| Formula | Space group | Case | Theory | Result |
|---|---|---|---|---|
| TaNbW2 | Pmmm, No. 47 | - | PBEsol+DMFT | maximum dynamically screened moment of a d shell in the paramagnetic state 0.088 Bohr magnetons; largest instantaneous d-shell magnetic moment 1.707 Bohr magnetons; quasiparticle mass enhancement 1.027 |
| AgNiS2 | P63/mmc, No. 194 | +0.75% biaxial strain in the (0001) plane | PBEsol+DMFT | maximum dynamically screened moment of a d shell in the paramagnetic state 0.292 Bohr magnetons; largest instantaneous d-shell magnetic moment 1.151 Bohr magnetons; quasiparticle mass enhancement 1.385 |
| C16H28CuN2O2 | C2/c, No. 15 | -2.25% biaxial strain in the (100) plane, other dimensions held | PBEsol+DMFT | maximum dynamically screened moment of a d shell in the paramagnetic state 0.812 Bohr magnetons; largest instantaneous d-shell magnetic moment 0.923 Bohr magnetons |
| Nb3ZnIn2 | P4/mmm, No. 123 | - | PBEsol+DMFT | maximum dynamically screened moment of a d shell in the paramagnetic state 0.100 Bohr magnetons; largest instantaneous d-shell magnetic moment 1.739 Bohr magnetons; quasiparticle mass enhancement 1.123 |
| Ta3NbFe4Co4Ga4 | P-43m, No. 215 | at 4 GPa | PBEsol+DMFT | maximum dynamically screened moment of a d shell in the paramagnetic state 0.531 Bohr magnetons; largest instantaneous d-shell magnetic moment 1.733 Bohr magnetons; quasiparticle mass enhancement 1.792 |
| TiW2CrN4 | P3m1, No. 156 | P3m1 order with 9% unlike pairs | PBEsol+DMFT | maximum dynamically screened moment of a d shell in the paramagnetic state 1.149 Bohr magnetons; largest instantaneous d-shell magnetic moment 2.231 Bohr magnetons; quasiparticle mass enhancement 1.725 |
| Nb4Mn3Fe | Pmmm, No. 47 | -1.6% biaxial strain in the (010) plane | PBEsol+DMFT | maximum dynamically screened moment of a d shell in the paramagnetic state 0.754 Bohr magnetons; largest instantaneous d-shell magnetic moment 1.833 Bohr magnetons; quasiparticle mass enhancement 1.616 |
| L12 TiPd3 | Pm-3m | - | PBEsol+DMFT | maximum dynamically screened moment of a d shell in the paramagnetic state 0.196 Bohr magnetons; largest instantaneous d-shell magnetic moment 1.602 Bohr magnetons; quasiparticle mass enhancement 1.227 |
| NbW3S4Se4 | P-6m2, No. 187 | -3% biaxial strain in the (0001) plane | PBEsol+DMFT | maximum dynamically screened moment of a d shell in the paramagnetic state 0.216 Bohr magnetons; largest instantaneous d-shell magnetic moment 1.705 Bohr magnetons; quasiparticle mass enhancement 1.078 |
| FePd9Zn2 | P4/mmm, No. 123 | - | PBEsol+DMFT | maximum dynamically screened moment of a d shell in the paramagnetic state 2.896 Bohr magnetons; largest instantaneous d-shell magnetic moment 3.017 Bohr magnetons |
| Y6NiGe2 | P-62m, No. 189 | - | PBEsol+DMFT | maximum dynamically screened moment of a d shell in the paramagnetic state 0.071 Bohr magnetons; largest instantaneous d-shell magnetic moment 1.047 Bohr magnetons; quasiparticle mass enhancement 1.030 |
| Cu2MnGeS4 | I-42m, No. 121 | -1% biaxial strain in the (001) plane | PBEsol+DMFT | maximum dynamically screened moment of a d shell in the paramagnetic state 4.749 Bohr magnetons; largest instantaneous d-shell magnetic moment 4.777 Bohr magnetons |